WFeIr6 [P4/mmm], silver atom occupying an iridium lattice site (site 2 of 2), on 1 of 24 sublattice sites | PET-OMat-S (machine-learned potential) | substitution energy: 1.74 eV
Cd3Zn4S3Te4 [R3m], P substituting for S (site 2 of 3), 1 in 9 | DFT-r2SCAN | substitution energy: 1.87 eV
SrCuO2 [Cmcm], fluorine atom occupying an oxygen lattice site (3-fold site), on 1 of 16 sublattice sites | DFT-HSE06 (remark: doubtful: it includes the strain energy of another functional's geometry) | substitution energy: -1.03 eV
delafossite CuInO2 [R-3m], W substituting for Cu, 1 in 7 | AM05 (remark: doubtful: it includes the strain energy of another functional's geometry) | substitution energy: 2.17 eV
Ag2ZnSiS4 [Pc], chlorine atom occupying a sulfur lattice site (site 2 of 4), on 1 of 16 sublattice sites | DFT-PBEsol | substitution energy: 1.55 eV
HfZr2Se3Te3, antimony atom occupying a tellurium lattice site (site 3 of 3) in a sheet, on 1 of 9 sublattice sites | optB88-vdW (remark: doubtful: it includes the strain energy of another functional's geometry) | substitution energy: 1.37 eV
FeSi-type PdAl, germanium atom occupying a palladium lattice site, on 1 of 16 sublattice sites | rVV10 (remark: doubtful: it includes the strain energy of another functional's geometry) | substitution energy: 2.39 eV
In5GaAs3Sb3 [Pmm2], tin atom occupying an indium lattice site (site 5 of 5), on 1 of 10 sublattice sites | DFT (LDA) (remark: doubtful: it includes the strain energy of another functional's geometry) | substitution energy: 0.73 eV
Li2TlI3 [P-4m2], mercury atom occupying a thallium lattice site, on 1 of 4 sublattice sites | PET-OMat-S (machine-learned potential) | substitution energy: 1.39 eV
YFe4As2 [P4_2/mnm], germanium atom occupying an arsenic lattice site, on 1 of 8 sublattice sites | SOGGA (remark: doubtful: it includes the strain energy of another functional's geometry) | substitution energy: 0.55 eV
In5GaAsSb5 [P3m1], tellurium atom occupying an arsenic lattice site, on 1 of 4 sublattice sites | N12 (remark: doubtful: it includes the strain energy of another functional's geometry) | substitution energy: -0.08 eV
Sc4AgAl3 [Pmmm], lanthanum atom occupying a scandium lattice site (next to 8 Al), on 1 of 16 sublattice sites | DFT-HSE06 | substitution energy: 0.67 eV
L12 CoPt3, chromium atom occupying a cobalt lattice site, on 1 of 8 sublattice sites | MACE-MPA-0 (machine-learned potential) | substitution energy: -0.75 eV
Np2Ni2In [P4/mbm], Sn substituting for In, 1 in 6 | MACE-MPA-0 (machine-learned potential) (remark: not the ground state) | substitution energy: -0.48 eV
Ti2RhCo5 [I4/mmm], Al substituting for Co (next to 8 Co and 4 Ti), 1 in 20 | DFT-PBEsol | substitution energy: -1.08 eV
Ti5Rh [P4/mmm], tungsten atom occupying a titanium lattice site (next to 1 Rh and 12 Ti), on 1 of 20 sublattice sites | DFT (LDA) (remark: doubtful: it includes the strain energy of another functional's geometry) | substitution energy: 0.03 eV